First-principles data

We ran HSE06 ΔSCF on r2SCAN+rVV10 geometries on a surface Hf atom (bonded to 6 O, and to C of the adsorbate; 0.8 Å below the adsorbate-free surface's top heavy atom) beside intact adsorbed GaMe3 on bare monoclinic-phase HfO2 (-111) substrate (adsorbate coverage of 0.76 per nm²) (remark: its lab check passed, but had no case like this; its calibration, in a metal, may not carry over; less sure for a transition metal in a compound) and found that its Hf 4f7/2 BE (vs. E_vac of the adsorbate-free surface, one-point calibration to experiment) is 21.63 eV.

We ran HSE06 ΔSCF on r2SCAN+rVV10 geometries on a Hf atom (in a molecule with no bond to the surface; bonded to O and 11 C) of intact adsorbed Hf(MeCp)2Me(OMe) on α-cristobalite SiO2(101) slab with single (Q3) silanols at a coverage of 4.9 nm⁻² (adsorbate coverage of 0.61 per nm²) (remark: its lab check passed, but had no case like this; its calibration, in a metal, may not carry over; less sure for a transition metal in a compound) and found that its Hf 4f7/2 BE (vs. E_vac of the adsorbate-free surface, one-point calibration to experiment) is 21.03 eV.